Task: estimate the rev-vdW-DF2 result for an ordered monolayer of the phosphonic acid C12H11O3P (R-PO(OH)2 → RPO3H* + ½ H2, R = biphenyl-4-yl) on unfunctionalized TiN(100) (4.48 molecules per square nanometre, with 2 in the computational cell) (remark: this kind of calculation missed its lab check; such changes were mostly too negative).
Answer: change in work function on coating -0.02 eV

Q: What does DFT-r2SCAN give for O interstitial in 10:1:1 (In:Ga:Zn) amorphous In-Ga-Zn oxide (at a site where it rests at charge 0 as a peroxide ion, with O bonded to In at 2.24 Å, Ga at 2.26 Å, In at 2.27 Å, and O bonded to In at 2.14 Å, In at 2.29 Å) (remark: a learned potential made the glass; not checked against measurements, and a related check on crystals missed; a single hole may be bound too weakly; one site in one model)?
A: The effective correlation energy U is -0.45 eV.

Task: estimate the r2SCAN+rVV10 result for the reaction Mo(MeCp)(CO)2(NO) → O* + C8H7MoNO2* (Mo(MeCp)(CO)2(NO) = dicarbonyl(methylcyclopentadienyl)(nitrosyl)molybdenum) on clean Co(0001) surface (in-plane cell area 0.84 nm²) (remark: this method missed its lab check on barriers; other bonds change too).
Answer: activation barrier (from the adsorbed state) 0.60 eV and transition-state energy (relative to the separated reactants) -2.65 eV

Task: estimate the transition-state theory on optB88-vdW//r2SCAN+rVV10 result for the reaction Cl* + aniline → NHPh* + HCl on silicon (100) surface, 2×1 dimer reconstruction, with one chlorine atom on each dimer atom (at a gas pressure of 10 Pa, in a 1.18 nm² simulation cell) (remark: r2SCAN+rVV10 missed its lab check on sticking probabilities; the saddle may be that of another motion).
Answer: Arrhenius activation energy of the reaction from the adsorbed state (250 °C) 0.74 eV, log10 of the rate constant of the reaction from the adsorbed state in s⁻¹ (250 °C) 3.8, log10 of the reverse rate constant in s⁻¹ (250 °C) 6.9 and log10 of the reaction probability per collision (250 °C) -8.7

Q: What does r2SCAN+rVV10//rev-vdW-DF2 give for *Al(C2H5)2I → *Al(C2H5)2 + *I on theta-CuAl2(001) (Al-terminated) (remark: this method puts whole depositions too far uphill)?
A: The reaction energy (each species adsorbed separately) is 0.02 eV.

Task: estimate the r2SCAN+rVV10 result for Mg-Hf co-doped wurtzite AlN with 16.7% Mg and 16.7% Hf on the cation sites ((0001) film, biaxial strain ε = +2%, one quasi-random cation arrangement in an Al32Mg8Hf8N48 cell).
Answer: mean Born effective charge of Al (perpendicular to c) 2.61 e, mean Born effective charge of Al (along c) 2.79 e, mean Born effective charge of Mg (perpendicular to c) 1.84 e, mean Born effective charge of Mg (along c) 2.06 e, mean Born effective charge of Hf (perpendicular to c) 3.54 e and mean Born effective charge of Hf (along c) 4.20 e

Task: estimate the r2SCAN+rVV10 result for Si on B's site in free-standing monolayer h-BN (remark: depends on the cell's size; a lower bound, as the guest's own compounds aren't counted; not checked against measurements).
Answer: formation energy when neutral (B-rich, with Si from diamond-structure Si) 2.94 eV and formation energy when neutral (N-rich, with Si from diamond-structure Si) 0.26 eV

Task: estimate the r2SCAN+rVV10 result for the reaction O-H* + O-Hf(NEt2)3* → (O)2Hf(NEt2)2* + HNEt2 (later ligand exchange; following O-H* + Hf(NEt2)4 → O-Hf(NEt2)3* + HNEt2; the grafted Hf is bonded to one O of the surface) on amorphous SiO2 with 4.1 OH per nm² (1.45 nm² cell) (remark: may be largely strain; one patch of a glass that a learned potential made).
Answer: zero-point correction to the reaction energy (to the separated products) 0.05 eV

Q: What does transition-state theory on rev-vdW-DF2//r2SCAN+rVV10 give for the reaction Si(nBu)(OH)3 → Si(nBu)(OH)2* + OH* (Si(nBu)(OH)3 = butyltrihydroxysilane) on bare Mo(110) (1.12 nm² cell, gas at 10 Pa) (remark: this method missed its lab check on sticking probabilities)?
A: The log10 of the rate constant of the reaction from the adsorbed state in s⁻¹ (250 °C) is 11.6.

Task: estimate the r2SCAN+rVV10 result for InCl3 adsorbed on bare Ru(0001) (coverage 0.99 per nm², reacted: split into InCl (on Ru) and 2 × Cl (on Ru), 2 In-Cl bonds opened).
Answer: shortest bond from adsorbate In to surface Ru 2.71 Å and shortest bond from adsorbate Cl to surface Ru 2.45 Å

Task: estimate the HSE06 on r2SCAN geometries result for interstitial In in amorphous SiO2 (q = +1, mean over supercells) (remark: the same calculation in r2SCAN missed its lab check; a learned potential made the glass).
Answer: barrier to migrate 10 Å from its lowest site 0.84 eV

Q: What does RPBE give for V_Ni-V_Al divacancy in cubic AlNi (Pm-3m) (remark: not checked against measurements; its lowest form is 2 × Ni vacancy plus Ni on Al's site)?
A: The binding energy (positive if they attract) (2 × Ni vacancy and Ni on Al's site) is 0.20 eV.

Q: What does LAK + Landauer transport give for the Σ19 (331)[1-10] symmetric tilt grain boundary in CsCl-type RuAl (remark: the same calculation in r2SCAN missed its lab check on pure metals' clean boundaries)?
A: The specific resistance is 1.11 fΩ m², the mean electron reflection probability is 60.3 % and the Landauer conductance per area is 0.5428 ×10¹⁵ S/m².

Q: What does DFT-r2SCAN give for ZrO2:Sm (12.5 cat%) in the monoclinic P21/c phase with compensating V_O on 3.12% of sites (stress-free, Zr28Sm4O62 SQS supercell, one configuration) (remark: not checked against measurements)?
A: The mean optical permittivity is 4.72.

Task: estimate the DFT-r2SCAN result for Al (Fm-3m) (r2SCAN structure).
Answer: product ρλ of resistivity and mean free path (constant mean free path) 5.32 ×10⁻¹⁶ Ω m²

Task: estimate the r2SCAN+rVV10 result for tin-doped tetragonal-phase ZrO2 (P42/nmc), doping level 18.8% of cation sites (stress-free, Zr26Sn6O64 SQS supercell, one configuration) (remark: not checked against measurements).
Answer: mean optical permittivity 4.95

Q: What does rev-vdW-DF2 give for the reaction Al(C2H5)3Cl* + Ti(N(CH3)2)2Cl* → Ti(N(CH3)2)2(C2H5)Cl* + Al(C2H5)2Cl* on Al-terminated γ-TiAl(110) (remark: DFT didn't follow the whole path)?
A: The Al-C distance in the transition state (breaking bond) is 2.20 Å, the C-Ti distance in the transition state (forming bond) is 3.98 Å, the magnitude of the transition state's imaginary frequency (rigid slab) is 334 cm-1, the net Bader charge on the adsorbate in the transition state is -1.31 e and the zero-point correction to the forward barrier is -0.02 eV.

Task: estimate the LAK on r2SCAN geometries result for an O atom (bonded to 2 In, 1 Ga and 1 Zn at 1.93 to 2.27 Å) in a-InGaZnO4 at a low density of 5.24 g/cm³ (defect-free quenched configuration #2) (remark: such values missed their lab check; a learned potential made the glass).
Answer: quadrupole coupling C_Q of ¹⁷O 2.60 MHz

Task: estimate the PBE0-D3(BJ)/SMD//B3LYP-D4 result for the solution-phase reaction H2O + SiH(SiH3)3 → SiH(OH)(SiH3)2 + SiH4 (solvent: water) (purely implicit solvation in pure water, undissociated molecules at 1 M) (remark: checked against only a few measurements).
Answer: Gibbs energy of reaction at 25 °C -39.5 kJ/mol

Task: estimate the transition-state theory on r2SCAN+rVV10 result for the reaction [C2H5O]* + MoCl5 → Cl* + [C2H5O]MoCl4 at a full inhibitor layer of ethanol (bound by EtOH + OH* → C2H5O* + H2O; 4.7 per nm²), less one molecule per cell, on a-Ta2O5 slab with 4.7 surface OH per nm² (at a gas pressure of 10 Pa, in a 1.27 nm² simulation cell) (remark: not checked against measurements; from a constrained structure, not a true saddle; in the adsorbed product the ligand only bridges to the surface; one patch of a glass that a learned potential made; the separated products may be too high; the slab has a lower form; the top may be a constrained point on the way into the layer; with estimated vibrations).
Answer: log10 of the net rate per site in s⁻¹, ignoring competing reactions (250 °C) 1.9, log10 of the net rate per site in s⁻¹, ignoring competing reactions (400 °C) 1.3 and log10 of the net rate per site in s⁻¹, ignoring competing reactions (550 °C) 1.0

Q: What does LAK with a full core hole on r2SCAN geometries give for an O atom (neighbours Ga at 1.89 Å (which has 5 O), Zn at 1.97 Å (4 O), Zn at 2.08 Å (5 O), In at 2.18 Å (5 O)) in a-InGaZnO (In:Ga:Zn = 1:1:2) (sample 4, generated by quenching, no defect introduced, smeared by 1 eV, energy axis anchored to the peak position measured for ZnO) (remark: not checked against measurements; a learned potential made the glass)?
A: The peak cross-section of the O K-edge absorption (1st of 4 peaks) is 0.84 Mb, the peak cross-section of the O K-edge absorption (2nd of 4 peaks) is 0.79 Mb, the peak cross-section of the O K-edge absorption (3rd of 4 peaks) is 0.81 Mb and the peak cross-section of the O K-edge absorption (4th of 4 peaks) is 0.72 Mb.

Task: estimate the r2SCAN ΔSCF on r2SCAN+rVV10 geometries result for a C atom (in C5MoO5; bonded to O and Mo; C-O 1.14 Å, C-Mo 2.00 Å; one of 2 alike) of reacted Mo(CO)6 (split into C5MoO5 (on Ir and O) and CO (on Ir)) on Ir(111), with a quarter layer of O in fcc hollows (2×2) (coverage 0.98 per nm²) (remark: its lab check passed, but had no case like this; other products may be lower).
Answer: core-level C 1s binding energy (from the Fermi level, calibrated to one measured line) 285.68 eV

Task: estimate the ωB97M-V/C-PCM//B3LYP-D4 result for the wet chemical oxidation of the Si-Si bond of SiH2(OH)-Si(SiH3)3 (Si cluster model) with aqueous H2O2 (stepwise oxidative pathway, 1 M etchant, 3 added explicit waters) (remark: this method missed its lab check).
Answer: Gibbs energy barrier at 25 °C (largest rise from the reactants or any minimum reached first) 86.2 kJ/mol and log10 of the Eyring rate per bond in s⁻¹ (25 °C, 1 mol/L of etchant) -2.3

Task: estimate the LAK on r2SCAN geometries result for an In atom (bonded to 5 O and 1 H; to 6 O without the defect; 2.28 Å from the defect) at an O vacancy holding two H (charge +2; as one H on metal and a hydroxyl; the missing O was bonded to 3 In; nearest metals In at 2.1 Å, In at 2.1 Å, In at 2.3 Å, In at 3.4 Å and In at 3.6 Å) in a-InZnO (In:Zn = 5:1) (remark: such values missed their lab check, which had only other elements; a learned potential made the glass; includes a lasting rearrangement of the glass; the sign means little, as η is near 1).
Answer: quadrupole coupling C_Q of ¹¹⁵In 154 MHz